DFT results

According to r2SCAN molecular dynamics, a recoiling Al atom in aluminum trifluoride (AlF3) (176-atom α-AlF3 supercell at 0 K, 6-fold F-coordinated recoil atom, v ∥ [0.3 0.7 -1 0.59], 9° to the nearest bond, b = 0.3 Å for the F atom 1.8 Å ahead, one trajectory, T_recoil = 67.5 eV) has a distance between the recoiling atom and its original site 3.59 fs into the recoil of 0.76 Å, a distance between the recoiling atom and its original site 5.23 fs into the recoil of 1.01 Å, a distance between the recoiling atom and its original site 7.05 fs into the recoil of 1.15 Å, a distance between the recoiling atom and its original site 10.76 fs into the recoil of 1.34 Å, a distance between the recoiling atom and its original site 15.86 fs into the recoil of 1.57 Å and a distance between the recoiling atom and its original site 24.25 fs into the recoil of 1.93 Å.

At the r2SCAN molecular dynamics level, a recoiling Ga atom in gallium(III) nitride (GaN) (space group P6_3mc) (wurtzite, PKA bonded to 4 N, 192-atom supercell at 0 K, recoil along [0.78 0.11 -0.89 -1], 52° from the nearest bond direction, impact parameter 1.1 Å to the Ga atom 4.4 Å ahead, single trajectory at 29.7 eV recoil energy) shows a distance between the recoiling atom and its original site 6.21 fs into the recoil of 0.55 Å, a distance between the recoiling atom and its original site 8.72 fs into the recoil of 0.77 Å, a distance between the recoiling atom and its original site 11.29 fs into the recoil of 0.98 Å, a distance between the recoiling atom and its original site 18.11 fs into the recoil of 1.51 Å, a distance between the recoiling atom and its original site 25.56 fs into the recoil of 2.03 Å and a distance between the recoiling atom and its original site 39.34 fs into the recoil of 2.85 Å.